Computed values

At the PET-MAD-S 1.6 (machine-learned potential) level, F1 Tl1 in Cmcm (remark: doubtful: it includes the strain energy of another functional's geometry) shows an energy relative to the Pbcm structure of 9.680 meV/atom.